First-principles data

r²SCAN ΔSCF gives a complex of a N dopant on a Se site and H at an interstitial site (N_Se–H_i) in zinc-blende ZnSe (F-43m) (charge 0, atom: Se with 4 Zn at 2.37 to 2.49 Å, 3.5 Å from the defect) (remark: such values missed their lab check, which had only other elements) a ΔBE(Se 3d) vs. defect-free bulk of 0.22 eV, a Se 3d BE shift due to initial-state effects, relative to the perfect lattice of 0.23 eV and a ΔEB(Se 3d) due to final-state effects (vs. the pristine host) of -0.01 eV.
r²SCAN ΔSCF on HSE06+D3(BJ) geometries predicts that a Se atom (bonded to 1 O at 1.72 Å and 3 W at 2.49 to 2.54 Å; 1.7 Å from the defect's centre; 1.4 Å into the monolayer WSe2 from the interface) at an O dangling bond (backed by one Hf) (charge +1; 0.3 Å into the amorphous HfO2 from the interface) in a stack of amorphous HfO2 on single-layer WSe2 (remark: atoms' shifts narrowly missed their lab check; one small model of the interface; includes a wider rearrangement of the stack; atoms move off their sites) has a change in the same atom's Se 3d binding energy on introducing the defect of 2.13 eV.